DFT (LDA) predicts that NaLaSn2O6 [Pmm2] has a unit-cell parameter a of 3.997 Å, a lattice parameter b of 8.091 Å, a c-axis lattice parameter of 3.997 Å, a mass per unit volume of 6.363 g/cm^3 and a mean nearest-neighbor separation of 2.117 Å. DFT-PBE gives cubic LiLaHfTiO₆ [F4̄3m] a unit-cell parameter a of 7.982 Å, a mass per unit volume of 6.115 g/cm^3, a mean nearest-neighbor separation of 2.131 Å, a minimum first-shell coordination distance d_min of Ti of 1.946 Å and a longest Ti bond length in the first coordination shell of 1.946 Å. DFT-PBE predicts that trigonal InSc₂N₃ [P3̄m1] has a unit-cell parameter a of 3.247 Å, a c-axis lattice parameter of 7.848 Å, a mass per unit volume of 5.720 g/cm^3, a mean nearest-neighbor separation of 2.267 Å, a minimum first-shell coordination distance d_min of Sc of 2.248 Å and a longest Sc bond length in the first coordination shell of 2.280 Å. DFT-PBEsol predicts that Be2TaScSi2 [P-3m1] (at 4 GPa) has a unit-cell parameter a of 3.646 Å, a c-axis lattice parameter of 6.838 Å, a mass per unit volume of 6.329 g/cm^3 and a mean nearest-neighbor separation of 2.297 Å.